DFT results

- amorphous MoO₃ surface (4.1 OH nm⁻²) representing the native oxide on Mo relative to the amorphous HfO₂ surface (6.7 OH nm⁻²), initial uptake of tetrakis(dimethylamido)hafnium with no inhibitor, precursor gas at 10 Pa: transition-state theory on r2SCAN+rVV10 (no better than guessing on published processes) (remark: this method missed its lab check on sticking probabilities; first steps on ideal surfaces, not a film's selectivity; one patch of a glass that a learned potential made; this approach missed its lab check on selectivity; uptake on oxidised Mo may be too high) decimal log of the ratio of uptake rates on oxidized Mo and on HfO₂ at 150 °C 0.0, decimal log of the ratio of uptake rates on oxidized Mo and on HfO₂ at 250 °C 0.0, decimal log of the ratio of uptake rates on oxidized Mo and on HfO₂ at 350 °C 0.0